DFT results

Formula, System, Theory, Remark, Result
a free-standing (112) film of 8 cation layers cut from tetragonal (P42/nmc) HfO2, "indexed on a 3.6 × 3.6 × 5.2 Å cell, with 1 × (O added as a peroxide) on each face per 36 Å² cell", one-shot HSE06 on r2SCAN+rVV10 orbitals and geometries, not checked against measurements; the k-mesh can miss a band edge, ionisation energy (mean of both faces) 7.72 eV; Eea averaged over the two sides 2.10 eV; calculated electronic band gap (counting any surface states) 5.61 eV
α-quartz SiO₂(0001) surface at a geminal hydroxyl coverage of 9.7 nm⁻², "Al atom (in C6H20AlN3; bonded to 3 N, and to O of the surface) of reacted Al(NMe2)3 (turned into C6H20AlN3 (with H2 from the slab, on O)), 0.70 nm⁻² coverage", HSE06 ΔSCF on r2SCAN+rVV10 geometries, not checked against measurements; other products may be lower, core-level Al 2p3/2 binding-energy shift (relative to Al bonded to 3 N in gaseous Al(NMe2)3) 1.52 eV